Simulation summary

| Compound | Symmetry | System | Theory | Remark | Result |
|---|---|---|---|---|---|
| trigonal ordered In0.75Al0.25As0.25Sb0.75 | P3m1, trigonal | at the lattice parameters of Ga3AlAsSb3 | GGA-PBEsol | - | density of states within about 0.2 eV of the Fermi level 0.030 states/eV per atom |
| tetragonal Zn2CdAl2 intermetallic | I4/mmm, tetragonal | at the lattice parameters of Zn2InAl2 | HISS | - | density of states within about 0.2 eV of the Fermi level 0.305 states/eV per atom |
| tetragonal ZrV4Mo3 intermetallic | P4/mmm, tetragonal | - | HSE | - | density of states within about 0.2 eV of the Fermi level 0.938 states/eV per atom |
| tetragonal YRuGe3 (yttrium ruthenium germanide) | I4mm, tetragonal | - | LDA | - | density of states within about 0.2 eV of the Fermi level 0.346 states/eV per atom |
| HfMoSi2C4 | P3m1 | -2% biaxial strain in the (0001) plane | SOGGA11 | doubtful: the average over energy may be far from the value at the Fermi level itself, and can even change the other way | density of states within about 0.2 eV of the Fermi level 0.418 states/eV per atom |
| tetragonal Mg2ScZrAu2Cu2 | P-4m2, tetragonal | - | WC | - | density of states within about 0.2 eV of the Fermi level 0.597 states/eV per atom |
| trigonal TaNbCSn | P-3m1, trigonal | - | rev-vdW-DF2 | - | density of states within about 0.2 eV of the Fermi level 0.408 states/eV per atom |
| MoPt | P-6m2 | on the lattice of MoRu | r²SCAN | - | density of states within about 0.2 eV of the Fermi level 0.684 states/eV per atom; mean Fermi velocity 6.206 10⁵ m/s; Drude plasma energy (mean over directions) 7.391 eV; Drude plasma energy (in the basal plane) 7.595 eV; Drude plasma energy (along c) 6.965 eV; resistivity times mean free path, ρλ (mean over directions) 6.239 10⁻¹⁶ Ω m² |
| SbO2At | Cmcm | +1% biaxial strain in the (001) plane | optB88-vdW | doubtful: it relaxed to a cell whose proportions differ from the given one's by over 8% | density of states within about 0.2 eV of the Fermi level 0.612 states/eV per atom; energy relative to the unstrained cell 1.198 meV/atom; mean in-plane stress, positive in tension 0.750 GPa |
| rhombohedral Zn2Ni3In intermetallic | R-3m, rhombohedral | - | WC | - | density of states within about 0.2 eV of the Fermi level 0.912 states/eV per atom |
| Hf2CSe MAX phase | - | - | SCAN | - | density of states within about 0.2 eV of the Fermi level 0.169 states/eV per atom |
| tetragonal V6Zn2C (vanadium zinc carbide) | I4/mmm, tetragonal | - | HSE | - | density of states within about 0.2 eV of the Fermi level 0.235 states/eV per atom |